Computed values

At the r²SCAN level, Ta in Im-3m (in shear on (110) along [001], other stresses relaxed) (remark: past the first instability in r2SCAN) shows a minimum eigenvalue of the acoustic tensor at 17.5% shear strain of 22.8 GPa and a minimum eigenvalue of the acoustic tensor at 28% shear strain of -10.7 GPa. At the r²SCAN level, Al in Fm-3m (in compression along [111], other stresses relaxed) (remark: past the first instability in r2SCAN) shows a ρv² of the softest acoustic phonon as q → 0 (compressive strain ε = 14%) of 2.3 GPa. According to r²SCAN, TiN (titanium nitride) in Fm-3m, #225 ([110] compression with full transverse and shear relaxation) has a ρv² of the softest acoustic phonon as q → 0 (compressive strain ε = 14%) of 91.7 GPa and a ρv² of the softest acoustic phonon as q → 0 (compressive strain ε = 18%) of 61.6 GPa. At the r²SCAN level, Ir (iridium) in Fm-3m, #225 (under [210] uniaxial tensile stress) shows a smallest Christoffel matrix eigenvalue ρv² over all directions at 5% tensile strain of 141.5 GPa and a smallest Christoffel matrix eigenvalue ρv² over all directions at 7.5% tensile strain of 89.7 GPa. According to r²SCAN, Rh (rhodium) in Fm-3m, #225 (stretched equally in all directions within (100), thickness unconstrained) (remark: run without spin, though a magnetic state lies lower at the highest stress) has a smallest elastic wave modulus when biaxially strained by 4% of 91.9 GPa and a smallest elastic wave modulus when biaxially strained by 6% of 62.5 GPa. According to r²SCAN, GaAs (gallium arsenide) in F-43m, #216 (stretched equally in all directions within (100), thickness unconstrained) has a smallest elastic wave modulus when biaxially strained by 18% of 5.5 GPa. At the r²SCAN level, Ag (silver) in Fm-3m, #225 (pure shear stress on the (001) plane in the [100] direction) shows a minimum eigenvalue of the acoustic tensor at 10.5% shear strain of 0.6 GPa. According to r²SCAN, Mo (molybdenum) in Im-3m, #229 (under [211] uniaxial tensile stress) has a smallest Christoffel matrix eigenvalue ρv² over all directions at 17.5% tensile strain of 23.5 GPa. At the r²SCAN level, Cu (copper) in Fm-3m, #225 (uniaxial tension along [111] superimposed on a constant hydrostatic pressure of 8 GPa, other stress components relaxed, stress and strain relative to the hydrostatic state) shows a smallest Christoffel matrix eigenvalue ρv² over all directions at 7.5% tensile strain of 12.3 GPa and a smallest Christoffel matrix eigenvalue ρv² over all directions at 10% tensile strain of 3.7 GPa. According to r²SCAN, RuAl (ruthenium aluminide) in Pm-3m, #221 (under [221] uniaxial tensile stress) (remark: run without spin, though a magnetic state lies lower at the highest stress) has a smallest Christoffel matrix eigenvalue ρv² over all directions at 10% tensile strain of 57.8 GPa and a smallest Christoffel matrix eigenvalue ρv² over all directions at 12.5% tensile strain of 42.1 GPa. According to r²SCAN, GaN (gallium nitride) in P63mc, #186 (hexagonal wurtzite, tensile loading parallel to [2-1-10], cell otherwise free to deform) has a smallest Christoffel matrix eigenvalue ρv² over all directions at 22.5% tensile strain of 16.5 GPa. According to r²SCAN, C (carbon) in Fd-3m, #227 (uniaxial tension along [111] superimposed on a constant hydrostatic tensile stress of 2 GPa, other stress components relaxed, stress and strain relative to the hydrostatic state) has a smallest Christoffel matrix eigenvalue ρv² over all directions at 12.5% tensile strain of 20.8 GPa. At the r²SCAN level, NiSi (nickel monosilicide) in Pnma, #62 (MnP structure with b < a < c, under (001) biaxial tension, equal in-plane strains, zero out-of-plane normal stress) shows a smallest elastic wave modulus when biaxially strained by 9% of 12.6 GPa. At the r²SCAN level, Au (gold) in Fm-3m, #225 (pure shear stress on the (111) plane in the [11-2] direction) shows a minimum eigenvalue of the acoustic tensor at 7% shear strain of 2.0 GPa. According to r²SCAN, CoSi2 in Fm-3m (fluorite-type structure, in tension along [111], other stresses relaxed) (remark: the structure may change to another form before the highest stress) has a smallest Christoffel matrix eigenvalue ρv² over all directions at 17.5% tensile strain of 31.3 GPa and a smallest Christoffel matrix eigenvalue ρv² over all directions at 22.5% tensile strain of 31.1 GPa. At the r²SCAN level, WSi2 (tungsten disilicide) in I4/mmm, #139 (C11b structure, equibiaxial tension in the (110) plane, out-of-plane stress relaxed) (remark: past the first instability in r2SCAN) shows a smallest elastic wave modulus when biaxially strained by 10% of 78.3 GPa and a smallest elastic wave modulus when biaxially strained by 12% of -3.6 GPa. According to r²SCAN, Ge (germanium) in Fd-3m, #227 (pure shear stress on the (111) plane in the [11-2] direction) has a minimum eigenvalue of the acoustic tensor at 24.5% shear strain of 4.8 GPa. At the r²SCAN level, BN (boron nitride) in F-43m, #216 (pure shear stress on the (111) plane in the [11-2] direction) shows a minimum eigenvalue of the acoustic tensor at 30.6% shear strain of 50.4 GPa. At the r²SCAN level, CeO2 in Fm-3m (fluorite-type structure, in shear on (111) along [11-2], other stresses relaxed) shows a minimum eigenvalue of the acoustic tensor at 17.5% shear strain of 29.8 GPa. According to r²SCAN, Si (silicon) in Fd-3m, #227 (pure shear stress on the (001) plane in the [100] direction) has a minimum eigenvalue of the acoustic tensor at 14% shear strain of 42.7 GPa and a minimum eigenvalue of the acoustic tensor at 21% shear strain of 35.2 GPa. According to r²SCAN, TaN (tantalum nitride) in P-6m2, #187 (WC-type, uniaxial strain perpendicular to (10-10), lateral lattice parameters fixed) has a smallest Christoffel matrix eigenvalue ρv² over all directions at 18% tensile strain of 11.5 GPa.